Simulation summary

[DFT-r2SCAN] cubic CaLaAuGa (space group F-43m): reflectance at 450 nm = 62 %, reflectance at 550 nm = 63 %, reflectance at 633 nm = 61 %, reflectance at 650 nm = 60 %
[DFT-r2SCAN] YCo3Ge2 (space group P6/mmm): reflectance at 450 nm = 44 %, reflectance at 550 nm = 44 %, reflectance at 633 nm = 48 %, reflectance at 650 nm = 49 %
[DFT-r2SCAN] ZrTa2N (space group P4/nmm): reflectance at 450 nm = 48 %, reflectance at 550 nm = 50 %, reflectance at 633 nm = 59 %, reflectance at 650 nm = 61 %
[DFT-r2SCAN] orthorhombic Pd4Si (space group Cmmm): reflectance at 450 nm = 52 %, reflectance at 550 nm = 52 %, reflectance at 633 nm = 53 %, reflectance at 650 nm = 54 %
[DFT-r2SCAN] hexagonal ScTi3 (space group P6_3/mmc): reflectance at 450 nm = 58 %, reflectance at 550 nm = 58 %, reflectance at 633 nm = 57 %, reflectance at 650 nm = 57 %
[DFT-r2SCAN] tetragonal Sc2MgInN (space group P4/mmm): reflectance at 450 nm = 46 %, reflectance at 550 nm = 47 %, reflectance at 633 nm = 43 %, reflectance at 650 nm = 43 %
[DFT-r2SCAN] tetragonal Pd9Bi2Sb (space group P4/mmm): reflectance at 450 nm = 63 %, reflectance at 550 nm = 65 %, reflectance at 633 nm = 66 %, reflectance at 650 nm = 66 %
[DFT-r2SCAN] RuRhAl2 (space group P4/mmm): reflectance at 450 nm = 42 %, reflectance at 550 nm = 41 %, reflectance at 633 nm = 35 %, reflectance at 650 nm = 35 %